A neutral sulfur interstitial (S<sub>i</sub>) in triclinic S<sub>3</sub>SeSn<sub>6</sub>Te<sub>2</sub> in P-1 (periodic cell with 24 atoms) was studied in DFT (LDA), where its largest shift of a host atom equals 0.891 Å.
Within DFT-r2SCAN, neutral hydrogen in an interstitial position (H<sub>i</sub>) in luzonite Al<sub>0.25</sub>Ga<sub>0.75</sub>As in P-43m (periodic cell with 64 atoms) is found to have a largest shift of a host atom of 0.455 Å.
Within PBE+D3(BJ), a neutral Hf interstitial in HfTe2 in P-3m1 (under +1.2% of biaxial strain in the (0001) plane, 27-atom cell) is found to have a largest shift of a host atom of 0.134 Å.
Within DFT-r2SCAN, a neutral aluminum-on-hafnium antisite defect (Al<sub>Hf</sub>) (next to 1 C and 1 N) in monoclinic Al<sub>2</sub>CHf<sub>6</sub>N in C2/m (periodic cell with 30 atoms) is found to have a largest shift of a host atom of 0.149 Å.
A neutral Hf interstitial in HfZrS4 in P-3m1 (24-atom cell) was studied in PBE+D3(BJ), where its largest shift of a host atom equals 0.162 Å.
A neutral oxygen interstitial (O<sub>i</sub>) in orthorhombic MgO<sub>4</sub>SiZn in Imma (periodic cell with 28 atoms) was studied in DFT-r2SCAN, where its largest shift of a host atom equals 1.116 Å.
A neutral O interstitial in TaB in Fm-3m (32-atom cell) was studied in DFT-PBEsol, where its largest shift of a host atom equals 0.169 Å.
Neutral carbon in an interstitial position (C<sub>i</sub>) in cubic Co<sub>2</sub>NTa<sub>4</sub> in Fd-3m (periodic cell with 28 atoms) was studied in DFT-PBE, where its largest shift of a host atom equals 0.091 Å.
Within DFT-PBE, neutral carbon in an interstitial position (C<sub>i</sub>) in monoclinic barium bismuthate in C2/m (periodic cell with 30 atoms) is found to have a largest shift of a host atom of 1.052 Å.
A neutral F interstitial in SnGe2Si7 in Cm (30-atom cell) was studied in DFT-PBE, where its largest shift of a host atom equals 0.074 Å.
Within DFT-PBEsol, a neutral lithium interstitial (Li<sub>i</sub>) in antiperovskite lithium oxybromide (periodic cell with 40 atoms) is found to have a largest shift of a host atom of 0.937 Å.
Within DFT-PBE, neutral hydrogen in an interstitial position (H<sub>i</sub>) in trigonal CrHfN<sub>3</sub>Zr in P3m1 (periodic cell with 24 atoms) is found to have a largest shift of a host atom of 0.122 Å.
Within PBE+D3(BJ), a neutral tantalum interstitial (Ta<sub>i</sub>) in hexagonal MoS<sub>4</sub>Ta in P-6m2 (periodic cell with 24 atoms) is found to have a largest shift of a host atom of 0.186 Å.
Within DFT-PBEsol, a neutral N interstitial in wurtzite GaN in P63mc (36-atom cell) is found to have a largest shift of a host atom of 0.761 Å.
Within PBE+D3(BJ), neutral hydrogen in an interstitial position (H<sub>i</sub>) in hexagonal niobium disulfide (NbS<sub>2</sub>) in P6<sub>3</sub>/mmc (periodic cell with 24 atoms) is found to have a largest shift of a host atom of 0.043 Å.
Within DFT-r2SCAN, a neutral O interstitial in In4Te3 in R-3m (28-atom cell) is found to have a largest shift of a host atom of 0.768 Å.